DFT results

crystal & system & method & remark & defect segregation energy with respect to bulk CoSi2 (negative = bound) [eV] \\
\hline
diffusion of the pair of substitutional S and a vacancy on Co sites along the coincidence interface of Si-terminated CoSi2(111) with Ta-terminated WC-type TaN(0001) & matched at 7:12 surface cells, rotated by 10.9°, TaN strained by -2.2% and -2.2% & RPBE & the same calculation in r2SCAN missed its lab check; an idealized interface; the defect's lowest form includes an antisite, and might come apart & -1.24 \\